Calculated properties

| Crystal | Symmetry | Case | Theory | Distance from the Si atom to its nearest neighbour, O (charge +2) [Å] | Displacement of the Si atom from the lattice site (charge +2) [Å] | Distance from the Si atom to its nearest neighbour, O (charge 0) [Å] | Displacement of the Si atom from the lattice site (charge 0) [Å] |
|---|---|---|---|---|---|---|---|
| Aurivillius-phase SrBi₂Ta₂O₉ | Cmc2₁, No. 36 | substitutional silicon on the strontium site (SiSr) | HSE06 | 1.65 | 1.06 | 1.78 | 0.79 |